Computed values

HSE06 gives orthorhombic CaPtPb2O6 (space group Cmmm, No. 65) a lowest optical phonon at the zone centre (negative if imaginary) of 76.58 cm⁻¹.

MACE-MPA-0 (machine-learned potential) predicts that tetragonal AgHg2GaTe4 (space group I-42m, No. 121) has a shear modulus (Hill average) of 13.13 GPa, a Young's modulus (Hill average) of 34.99 GPa, an elastic constant C11 of 46.03 GPa, an elastic constant C12 of 29.72 GPa, an elastic constant C13 of 29.87 GPa and an elastic constant C33 of 42.87 GPa.

PBEsol predicts that monoclinic LaY3Pd4O10 (space group Pm, No. 6) (-2.4% biaxial strain in the (001) plane) has an energy relative to the unstrained cell of 11.95 meV/atom and a mean in-plane stress, positive in tension of -6.509 GPa.

PBEsol gives Nb2MoRu4Ir (space group P4/mmm) a density of 12.46 g/cm³, a mean distance to the nearest neighbour of 2.734 Å, a lattice constant a of 3.898 Å, a lattice constant c of 7.703 Å and a mean distance from the Ir site to its 14 nearest neighbours of 2.896 Å.

BLYP predicts that orthorhombic IrRhIn2 (space group Pmmm, No. 47) has a density of states within about 0.2 eV of the Fermi level of 0.317 states/eV per atom and a mean Fermi velocity of 6.531 10⁵ m/s.

r2SCAN+D4 gives Ba2Ag2Cd2S5 (space group C2/m) a mean electron effective mass of 0.26 m_e.

HSE06 gives orthorhombic Ba2Ag (space group Amm2, No. 38) a density of states within about 0.2 eV of the Fermi level of 0.761 states/eV per atom and a mean Fermi velocity of 4.227 10⁵ m/s.

LDA gives Rb2AsF5 (space group I4mm) a shear modulus (Hill average) of 9.80 GPa, a Young's modulus (Hill average) of 25.97 GPa, an elastic constant C11 of 37.45 GPa, an elastic constant C12 of 16.32 GPa and an elastic constant C13 of 19.13 GPa.